Simulation summary

Compound & Space group & System & Theory & Remark & Result \\
\hline
Al & Fm-3m & defect pair of ruthenium and off-center fluorine, each replacing one aluminum atom,, 3.44 Å pair in a 108-site cell, parent sites 4.88 Å apart, 2 host atoms common to both first shells, F–Al coordination number 3 & PBEsol on rescaled r2SCAN geometries & the same calculation in r2SCAN missed its lab check on indium's pairs in Cu and Ag; may include binding to the vacancy beside F; may not be converged with the k-mesh & binding energy E$_b$ (positive values indicate an attractive interaction) 0.094 eV \\
Mo & Im-3m & pair of substitutional copper (replacing molybdenum) and interstitial boron atoms, supercell with 108 lattice sites & PBEsol on rescaled r2SCAN geometries & not checked against measurements; the interaction reaches far, so further shells and periodic images may matter & binding energy E$_b$ in the most energetically favorable arrangement identified (positive values indicate attraction) 1.049 eV \\
one Ga atom on free-standing monolayer 1H-WS2 with two neighbouring S vacancies in the upper face & - & - & HSE06+rVV10 on r2SCAN+rVV10 geometries & the same calculation in r2SCAN+rVV10 missed its lab check & E$_{bind}$ at the most favourable binding site, free-atom reference, positive when bound 2.49 eV; ΔE$_{TS}$ for atom permeation, referenced to the gas-phase atom 1.47 eV; relative energy of the deepest site (zero: adatom on pristine sheet) -1.48 eV; saddle-point energy for permeation through the sheet, relative to an adatom on the pristine sheet 2.47 eV \\
Sc adatom on free-standing 1T-phase PtSe$_2$ monolayer with a single Pt monovacancy & - & - & RPBE on r2SCAN+rVV10 geometries & the same calculation in r2SCAN+rVV10 missed its lab check; may not be converged; the atom pulls one of the sheet's from its place; a much deeper state that heals the lattice may be missing & E$_{bind}$ at the most favourable binding site, free-atom reference, positive when bound 8.84 eV; relative energy of the deepest site (zero: adatom on pristine sheet) -5.30 eV \\
one C atom on free-standing graphene with a four-atom hole (one C and its three neighbours) & - & - & RPBE-D3(0) on r2SCAN+rVV10 geometries & barely checked against measurements & E$_{ads}$ at the preferred site (vs. isolated atom, > 0 if bound) 7.60 eV; ΔE vs a pristine-sheet adatom (deepest site) -6.46 eV \\
1T-PtSe$_2$ monolayer, free-standing, with adjacent upper-face and lower-face Se vacancies at minimum separation and one Y atom & - & - & RPBE on r2SCAN+rVV10 geometries & the same calculation in r2SCAN+rVV10 missed its lab check; a lower state that displaces an atom of the sheet isn't counted & E$_{bind}$ at the most favourable binding site, free-atom reference, positive when bound 6.05 eV; relative energy of the deepest site (zero: adatom on pristine sheet) -2.52 eV \\
Co & Fm-3m & pair of nitrogen and oxygen interstitials, 3.65 Å pair in a 108-site cell, first shells of 6 Co for N and 6 Co for O, 1 host atom common to both & PBEsol on rescaled r2SCAN geometries & not checked against measurements & binding energy E$_b$ (positive values indicate an attractive interaction) -0.110 eV \\
Ru & P63/mmc & Mo-C pair (Mo on Ru's site and interstitial C), 96-site supercell, 2.06 Å apart, sharing 4 host neighbours, C beside 5 Ru & RPBE on rescaled r2SCAN geometries & not checked against measurements & binding energy E$_b$ (positive values indicate an attractive interaction) 0.191 eV \\
one Pb atom on free-standing monolayer 1H-WS2 with O in place of one S of the upper face & - & - & rev-vdW-DF2 on r2SCAN+rVV10 geometries & the same calculation in r2SCAN+rVV10 missed its lab check & E$_{bind}$ at the most favourable binding site, free-atom reference, positive when bound 1.07 eV; ΔE$_{TS}$ for atom permeation, referenced to the gas-phase atom 7.05 eV; relative energy of the deepest site (zero: adatom on pristine sheet) -0.08 eV; saddle-point energy for permeation through the sheet, relative to an adatom on the pristine sheet 8.04 eV \\
Cu & Fm-3m & Co-F pair (Co on Cu's site and F on Cu's site), 108-site supercell, 4.61 Å apart, on lattice sites 4.37 Å apart, sharing no host neighbours & RPBE on rescaled r2SCAN geometries & the same calculation in r2SCAN missed its lab check on indium's pairs in Cu and Ag & binding energy E$_b$ (positive values indicate an attractive interaction) 0.017 eV \\
one P atom on free-standing monolayer h-BN, six-atom hole of one ring & - & - & HSE06-D3(BJ) on r2SCAN+rVV10 geometries & barely checked against measurements & E$_{ads}$ at the preferred site (vs. isolated atom, > 0 if bound) 5.62 eV; ΔE vs a pristine-sheet adatom (deepest site) -5.45 eV \\
one Br atom on free-standing bicrystalline graphene with a 21.8° misorientation (pentagon-heptagon tilt boundary) & - & - & r2SCAN+rVV10 & barely checked against measurements; a lower site may be missing & E$_{ads}$ at the preferred site (vs. isolated atom, > 0 if bound) 0.79 eV; deepest-site energy with respect to half a Br$_2$ molecule 0.37 eV; ΔE vs a pristine-sheet adatom (deepest site) -0.05 eV \\
one O atom on free-standing graphene with a divacancy whose 4 rim atoms each carry one H & - & - & rev-vdW-DF2 on r2SCAN+rVV10 geometries & barely checked against measurements; a lower state that displaces an atom of the sheet isn't counted & E$_{ads}$ at the preferred site (vs. isolated atom, > 0 if bound) 2.95 eV; deepest-site energy with respect to half an O$_2$ molecule 0.11 eV; ΔE vs a pristine-sheet adatom (deepest site) -0.77 eV \\
one Re atom on free-standing monolayer 1T-PtS2 with two S vacancies, one in each face and as close as they can be & - & - & RPBE on r2SCAN+rVV10 geometries & the same calculation in r2SCAN+rVV10 missed its lab check; the empty opening is metastable; a lower state that displaces an atom of the sheet isn't counted & E$_{bind}$ at the most favourable binding site, free-atom reference, positive when bound 4.66 eV \\
RuAl & Pm-3m & Ti-N pair (Ti on Al's site and interstitial N), CsCl type structure, 108-site supercell & r2SCAN meta-GGA & not checked against measurements & binding energy E$_b$ in the most energetically favorable arrangement identified (positive values indicate attraction) 0.360 eV \\
one N atom on free-standing monolayer h-BN, six-atom hole of one ring & - & - & RPBE-D3(0) on r2SCAN+rVV10 geometries & barely checked against measurements & E$_{ads}$ at the preferred site (vs. isolated atom, > 0 if bound) 4.92 eV; deepest-site energy with respect to half a N$_2$ molecule 0.11 eV; ΔE vs a pristine-sheet adatom (deepest site) -4.51 eV \\
one V atom on free-standing monolayer 1H-WS2 with two neighbouring empty S columns & - & - & r2SCAN+rVV10 & this method missed its lab check; a lower state that displaces an atom of the sheet isn't counted & E$_{bind}$ at the most favourable binding site, free-atom reference, positive when bound 4.09 eV; ΔE at the most stable site vs. bulk V 0.82 eV; relative energy of the deepest site (zero: adatom on pristine sheet) -2.15 eV \\
K single atom on defective free-standing 1H-MoSe$_2$ monolayer with a seven-atom vacancy (1 Mo + its 6 Se neighbours) & - & - & RPBE on r2SCAN+rVV10 geometries & the same calculation in r2SCAN+rVV10 missed its lab check; the empty opening is metastable & E$_{bind}$ at the most favourable binding site, free-atom reference, positive when bound 3.07 eV; ΔE$_{TS}$ for atom permeation, referenced to the gas-phase atom -2.04 eV; relative energy of the deepest site (zero: adatom on pristine sheet) -2.20 eV; saddle-point energy for permeation through the sheet, relative to an adatom on the pristine sheet -1.17 eV \\
NiAl & Pm-3m & Mn-O pair (Mn on Al's site and O off-centre on a vacant Ni site), CsCl type structure, 108-site supercell & r2SCAN meta-GGA & not checked against measurements; may include binding to the vacancy beside O & binding energy E$_b$ in the most energetically favorable arrangement identified (positive values indicate attraction) 0.152 eV \\
Rh & Fm-3m & pair of carbon and oxygen interstitials, supercell: 108 sites, separation: 4.15 Å, shared host neighbors: none, Rh neighbors: 6 for C, 4 for O & RPBE on rescaled r2SCAN geometries & not checked against measurements; may not be converged with the cell's size & binding energy E$_b$ (positive values indicate an attractive interaction) 0.025 eV \\
Zr single atom on pristine 1T-phase HfSe$_2$ monolayer, free-standing & - & - & RPBE on r2SCAN+rVV10 geometries & the same calculation in r2SCAN+rVV10 missed its lab check; may not be converged & E$_{bind}$ at the most favourable binding site, free-atom reference, positive when bound 4.39 eV; ΔE$_{TS}$ for atom permeation, referenced to the gas-phase atom -2.52 eV \\
one Ga atom on free-standing monolayer h-BN with a 21.8° tilt boundary of pentagons and heptagons, with N-N bonds & - & - & RPBE on r2SCAN+rVV10 geometries & the same calculation in r2SCAN+rVV10 missed its lab check & E$_{bind}$ at the most favourable binding site, free-atom reference, positive when bound 0.47 eV; ΔE$_{TS}$ for atom permeation, referenced to the gas-phase atom 2.03 eV; relative energy of the deepest site (zero: adatom on pristine sheet) -0.54 eV; saddle-point energy for permeation through the sheet, relative to an adatom on the pristine sheet 1.96 eV \\
one F atom on free-standing bicrystalline graphene with a 21.8° misorientation (pentagon-heptagon tilt boundary) & - & - & HSE06-D3(BJ) on r2SCAN+rVV10 geometries & barely checked against measurements & E$_{ads}$ at the preferred site (vs. isolated atom, > 0 if bound) 1.90 eV; deepest-site energy with respect to half a F$_2$ molecule -1.14 eV; ΔE vs a pristine-sheet adatom (deepest site) -0.66 eV \\
lone cadmium atom on a free-standing one-layer 1H-MoTe$_2$ membrane with one missing Te atom in the top face & - & - & RPBE on r2SCAN+rVV10 geometries & the same calculation in r2SCAN+rVV10 missed its lab check & E$_{bind}$ at the most favourable binding site, free-atom reference, positive when bound 0.23 eV; ΔE$_{TS}$ for atom permeation, referenced to the gas-phase atom 2.93 eV; relative energy of the deepest site (zero: adatom on pristine sheet) -0.37 eV; saddle-point energy for permeation through the sheet, relative to an adatom on the pristine sheet 2.79 eV \\